Calculations on orthorhombic EuLuAgTe3 [Cmcm] with r2SCAN+rVV10 yield an effective electron mass in the a direction of 0.33 mₑ, an effective mass of electrons along the crystallographic c axis of 1.1 mₑ and an electron m* (∥ b) of 1.6 mₑ.